Task: estimate the ωB97M-V//ωB97X-D3(BJ) result for gaseous SnCl3(OAc) (name: (acetato)trichlorotin).
Answer: Cl 3p weight in the hole orbital created by vertical ionization 99 % and r.m.s. radius of the orbital that loses an electron on vertical ionisation 2.0 Å

Task: estimate the r²SCAN result for polar orthorhombic (Pca21) Hf0.5Zr0.5O2 with Sc on 12.5% of the cation sites and compensating vacancies on 3.12% of the O sites (zero stress, single Hf14Zr14Sc4O62 SQS, single domain, axis 1 ∥ long axis, axis 3 ∥ P (fluorite reference)) (remark: not checked against measurements).
Answer: piezoelectric strain coefficient d31 1.5 pm/V, piezoelectric strain coefficient d32 -4.1 pm/V, piezoelectric strain coefficient d15 0.1 pm/V and piezoelectric strain coefficient d24 11.1 pm/V